First-principles data

- monoclinic CuPbAsS$_4$ (C2): r²SCAN formation energy -0.25 eV/atom
- SiSe (P63mc): vdW-DF formation energy 0.16 eV/atom
- tetragonal Sn$_3$AuSr (I4mm): HSE06 (remark: doubtful: it includes the strain energy of another functional's geometry) formation energy -0.42 eV/atom
- orthorhombic Al$_3$N$_2$P (Cmc2$_1$): SCAN+rVV10 (remark: doubtful: it includes the strain energy of another functional's geometry) formation energy -1.26 eV/atom
- orthorhombic C$_3$H$_{20}$N$_4$Se$_{10}$ (Fmm2): SevenNet-l3i5+D3(BJ) (machine-learned potential) (remark: doubtful: it relaxed to a cell whose proportions differ from the given one's by over 8%) formation energy -0.08 eV/atom
- V2Re2STe7 (P3m1): r²SCAN (remark: doubtful: it includes the strain energy of another functional's geometry) formation energy -0.19 eV/atom
- cubic Al$_4$NiCoO$_8$ (F$\bar{4}$3m): r²SCAN (remark: not the ground state) formation energy -2.64 eV/atom
- CoPt2PdSi4 (Pm): LAK (remark: doubtful: it includes the strain energy of another functional's geometry) formation energy -0.45 eV/atom
- MoTiW2Te8 (Pmm2): TM (remark: doubtful: it includes the strain energy of another functional's geometry) formation energy -0.29 eV/atom
- ordered Sr0.5Ca1.5Si0.5Ge0.5 (Cm, #8): r²SCAN formation energy -0.63 eV/atom
- tetragonal Cu$_2$AgSc$_2$ (I4/mmm): PET-MAD-S 1.6 (machine-learned potential) formation energy -0.26 eV/atom
- rhombohedral Ni$_3$PtS$_6$ (R$\bar{3}$), ordering with R$\bar{3}$ symmetry, 50% of pairs unlike: PBEsol formation energy -0.39 eV/atom
- tetragonal Al$_8$V (I4/mmm): SevenNet-0 (machine-learned potential) formation energy -0.13 eV/atom
- tetragonal Co$_2$YB$_2$ (I4/mmm): LDA formation energy -0.66 eV/atom
- YRu (R-3m): PBEsol formation energy 0.12 eV/atom
- rhombohedral BiPbCa$_2$O$_6$ (R3): r²SCAN formation energy -1.98 eV/atom